Computed values

Crystal & Symmetry & System & Functional & Remark & Result \\
\hline
LuGe$_{2}$TaO$_{8}$ & I$\bar{4}$ & - & mTASK & - & calculated maximum bandgap in the neighbourhood of the Fermi energy 4.707 eV; calculated HOMO-LUMO gap 4.707 eV \\
La$_{3}$Mn$_{2}$Sb$_{3}$O$_{14}$ & R$\bar{3}$m & In$_\text{Mn}$ center (8-fold site), site fraction 1/4 & HSE06 & doubtful: the moment doesn't fit the electron count, so bands are partly filled on this k-mesh & calculated maximum bandgap in the neighbourhood of the Fermi energy 1.627 eV; calculated HOMO-LUMO gap 0.000 eV; net μ$_{spin}$ per cell 15.5 Bohr magnetons; largest on-site spin moment 4.588 Bohr magnetons \\